DFT results

We ran DFT (PBE) on L11 CoPt (space group R-3m) (spins ferromagnetic) and found that its magnetic moment is 1.06 Bohr magnetons per atom. As measured, CoPt (tetragonal, P4/mmm) has a saturation moment per atom of 1.18 μB.
We ran DFT (PBEsol) on ZnCd₂CuO₄ (space group P3m1) and found that its magnetic moment is 0.07 Bohr magnetons per atom.
When SnAlNiMn (space group F4̄3m) is calculated with r2SCAN meta-GGA, the magnetic moment is 1.00 Bohr magnetons per atom.
We ran WC on ZnAuMn₂ (space group P4/mmm) (+2.25% uniaxial strain along [110]) (remark: not the ground state) and found that its magnetic moment is 1.91 Bohr magnetons per atom.